Simulation summary

rhombohedral ordered MgZr0.5Ti0.5O3 in R3, no. 146, 1/1 superlattice
functional: DFT-PBEsol
remark: doubtful
electron effective mass: 2.29 mₑ

Mo2W2Ir2PtAg in Pmm2, 1 + 1 superlattice
functional: SG4
DOS within ~0.4 eV of EF: 0.562 states/eV per atom